Simulation summary

monoclinic C15H15NO3 (space group P21, No. 4) by r2SCAN+rVV10 shifted to the HSE06 gap -> direct absorption onset at α = 1 μm⁻¹ 5.14 eV, theoretical absorption onset energy minus bandgap 0.03 eV, direct absorption onset at α = 10 μm⁻¹ 5.80 eV, absorption coefficient at 589 nm from direct transitions 0.00 per μm, ideal solar conversion efficiency of a 0.5 micron thick PV cell without phonon-assisted absorption 0.0 %
monoclinic Ag5ZnGa6 (space group C2/m, No. 12) by r²SCAN -> optical dielectric constant (real part, 633 nm) -28, imaginary permittivity ε″ at 633 nm 18